First-principles data

Calculations on Ca2Y2Se5 (space group P-3m1) with G0W0 with spin-orbit coupling yield a computed energy band gap of 3.30 eV.
With DFT (r2SCAN), we obtain for La2HfN3 (space group C2/m) a net magnetic moment μ of 0.00 μB/atom.
Calculations on NaTbS2 (space group R-3m) with hybrid DFT (HSE06) (remark: 4f levels left out) yield a computed energy band gap of 3.17 eV.
Calculations on Zr2N2Te (space group P6_3/mmc) with hybrid DFT (HSE06) yield a formation energy from the elements of -1.58 eV/atom.
Calculations on YMg3N3 (space group P-31m) with DFT (r2SCAN) yield a D_calc of 3.60 g/cc, an energy above the convex hull of competing phases of 247 meV atom⁻¹ and a cohesive energy per atom of 4.35 eV/atom.
Calculations on the MnP-type ruthenium monophosphide (011) surface with the study of adsorption in HSE06 (starting from r²SCAN's structures) yield a hybrid-DFT (HSE06) adsorption energy for *H of -0.48 eV.
Calculations on the (0001) surface of SrBi2O6 (space group P-31m) with r²SCAN+rVV10 (remark: about 1.9 eV more on a face of like energy) yield an ionization potential (semilocal DFT) of 5.74 eV and a semilocal electron affinity χ = E_vac − EC of 3.96 eV.
With DFT (r2SCAN), we obtain for tantalum(II) oxide (space group Pm-3m) a modulus of rigidity of 180 GPa and an E of 446 GPa.
Calculations on Ba2PbTeO6 (space group C2/m) with r²SCAN+rVV10 yield a net magnetic moment μ of 0.00 μB/atom.
Calculations on K7La5H2O10 (space group R-3m) with hybrid DFT (HSE06) yield a computed minimum vertical gap between the valence and conduction bands of 4.66 eV and a computed band gap in the presence of spin-orbit coupling of 4.66 eV.
Calculations on the RbTa8C4Se8 (0001) surface (space group P3m1) with BEEF-vdW, on RPBE's structures yield a ΔE_ads of O* (DFT, BEEF-vdW) of 2.03 eV.
Calculations on La4Cu3RhO12 (space group P2_1/c) with DFT (r2SCAN) yield a volume of 11.9 A^3/atom.
With DFT (r2SCAN), we obtain for ZnGa6ON6 (space group P6_3) a net magnetic moment μ of 0.00 μB/atom.
With hybrid DFT (HSE06), we obtain for AcVO3 (space group C2/c) a computed minimum vertical gap between the valence and conduction bands of 2.78 eV, a D_calc of 8.66 g/cc and an energy above the convex hull of competing phases of -143 meV atom⁻¹.
With DFT (r2SCAN), we obtain for the Ni5Pt3 (112) surface (space group Immm) a γ_surf of 2.05 J m-2.
With DFT (r2SCAN), we obtain for Fe5Rh2Pd3 (space group C2/m) a largest site-resolved magnetic moment of 3.34 Bohr magnetons, a Js of 1.61 T, an abs(P(EF)) of 57 % and a ferromagnetic stabilization energy relative to the lowest competing magnetic order of 51 meV per magnetic atom.
With DFT (r2SCAN), we obtain for the Sc5CN4 (310) surface (space group I4/m) a work function Φ of 4.18 eV.
Calculations on scandium orthoniobate (space group P2/c) with DFT (r2SCAN) yield a weighted surface energy of the Wulff shape of 0.84 J m-2, a dominant facet family's share of the equilibrium crystal shape (ECS) area of 64 %, a flatness of the minimum-surface-energy crystal shape of 1.13, an elongation of the Wulff polyhedron of 1.41, a sphericity (Wulff construction) of 0.85 and a formation energy E_f of 5 nm NPs of -3.257 eV/atom.
Calculations on the germanium monoarsenide (0001) surface (space group R-3m) with DFT (r2SCAN) yield a work function Φ of 5.15 eV.
Calculations on VIrSi (space group F-43m) with DFT (r2SCAN) yield a D_calc of 9.67 g/cc, an energy above the convex hull of competing phases of 62 meV atom⁻¹ and a cohesive energy per atom of 6.23 eV/atom.
With HSE06+D3, we obtain for WSbAsSe2 (space group Pca21) a computed energy band gap of 0.97 eV.
Calculations on Hf8O13Se3 (space group P1) with DFT (r2SCAN) yield a D_calc of 9.78 g/cc, an energy above the convex hull of competing phases of 129 meV atom⁻¹ and a cohesive energy per atom of 7.23 eV/atom.
With DFT (r2SCAN), we obtain for Pb4HfTi3O12 (space group I4mm) a D_calc of 8.40 g/cc, an energy above the convex hull of competing phases of 14 meV atom⁻¹ and a cohesive energy per atom of 5.88 eV/atom.
Calculations on a V_Pt⁰ center in YPt4Au4 (space group I4/mmm) (Pt-rich) with DFT (r2SCAN) yield a formation enthalpy of 0.54 eV.